Simulation summary

formula	space group	case	theory	remark	result
(0 1 0) monoclinic Ge2STe surface	P2_1/m	slab thickness = 6.0 Å	LDA	doubtful: it includes the strain energy of another functional's geometry	specific surface energy 0.4 J/m^2
hexagonal LaPt2Ag3	P6/mmm	Sr-for-La substitution (Sr_La), 1/6 substitution	r²SCAN	-	average DOS within approximately ±0.4 eV of the Fermi level 0.312 states/eV per atom
trigonal Pt2Al3	P-3m1	Fe-for-Al substitution (Fe_Al) (6-fold site), 1/18 substitution	r²SCAN	-	average DOS within approximately ±0.4 eV of the Fermi level 0.226 states/eV per atom; spin polarization around the Fermi energy -12.31 %; net magnetic moment of the simulation cell (spin only) 3.641 μB; largest atomic spin magnetic moment 3.359 μB
WIr3	-	thin (100)-oriented layer, approximately 9 Å in thickness, {0001}-oriented in the parent hexagonal frame, cobalt in place of the outermost iridium	HSE06	-	computed electronic band gap 0.0 eV
(1 0 0) monoclinic V2GeO6 surface	C2/m	slab thickness = 13.8 Å	r²SCAN	-	mean nearest-neighbour (NN) spacing 1.827 Å; extent of the slab's atomic coordinates along the surface normal 13.19 Å; minimum nearest-neighbour distance 1.788 Å
tetragonal Co2B	I4/mcm	Mg-for-Co substitution (Mg_Co), 1/16 substitution	PBEsol+DMFT	-	largest long-lived d-shell local moment in the paramagnetic state 0.501 μB; maximum short-time (τ = 0) d-shell moment 1.505 μB
In3Al3P5Sb	Cm	neutral P vacancy (site 1 of 5), 36-atom cell, from the pure elements	r²SCAN	-	formation energy E_f 4.2 eV
Pd8SbSe2	C2/m	-	PBEsol	-	average DOS within approximately ±0.4 eV of the Fermi level 0.528 states/eV per atom
Hf2Si	-	thin (10-10)-oriented layer, thickness ~12 Å, Ti replacing the outermost Hf atoms	HSE12s	-	computed electronic band gap 0.0 eV
tetragonal Mn2IrCo2PdGa2	P-4m2	-	PBEsol	-	volume 13 Å3/atom
monoclinic PdTaF6	C2/m	-	rVV10	without LO-TO splitting	highest Γ-point phonon frequency 644 cm⁻¹
rhombohedral Sc2InSe	R-3m	-	SevenNet-0 (machine-learned potential)	doubtful: it relaxed to a cell whose proportions differ from the given one's by over 8%	elastic stiffness coefficient c44 45.00 GPa; Poisson's ratio (Hill) 0.334; speed of sound (longitudinal, polycrystalline) 4.617 km/s; transverse wave speed cT in a polycrystalline solid 2.303 km/s; θD^el 272.5 K